First-principles data

At the r2SCAN+U level, LuCoC2O6 (R-3) shows a net magnetic moment of 0.00 μB per atom.
According to r²SCAN, Sc2RuGeSi (C2/m) has a mean Bader charge (Sc) of 1.56 e, a mean Bader charge (Ru) of -1.47 e, a mean Bader charge (Ge) of -1.48 e and a mean Bader charge (Si) of -0.17 e.
According to r²SCAN, NiAu5Zn6 (Immm) has a mean Bader charge (Ni) of -0.20 e, a mean Bader charge (Au) of -0.62 e and a mean Bader charge (Zn) of 0.55 e.
According to r2SCAN+rVV10, Tl9AmPo6 (I4/m) has a formation energy of -0.41 eV per atom.
According to r²SCAN, Zn2Pd8Mn (C2/m) has a plasma frequency of 3.37 eV, a rms Fermi velocity of 3.69 ×10⁵ m/s, a resistivity times mean free path of 19.2 ×10⁻¹⁶ Ω m², a lowest plasma frequency of 2.97 eV, a highest plasma frequency of 3.92 eV and a resistivity times mean free path along best axis of 15.5 ×10⁻¹⁶ Ω m².
At the r2SCAN+rVV10 level, C8H8FNO2 (P2_1/c) shows an electron density of states mass of 6.6 m_e, an effective density of conduction states at 300 K of 4.2e+20 per cm³, a distance to the next conduction band of 0.00 eV, a hole mass of 8.6 m_e, a hole density of states mass of 11 m_e and an effective density of valence states at 300 K of 9.7e+20 per cm³.
According to r²SCAN, La3Rh2Ga9 (Immm) has an electrons per atom (filled shells, Ga 4s) of 1.0, a band centre from the Fermi level (filled shells, Ga 4s) of -6.80 eV, an electrons per atom (filled shells, Ga 4p) of 2.0 and a band centre from the Fermi level (filled shells, Ga 4p) of -3.16 eV.
At the r2SCAN+rVV10 level, ZnRbIBr2 (P2_1/m) shows a volume of 36.6 Å³ per atom.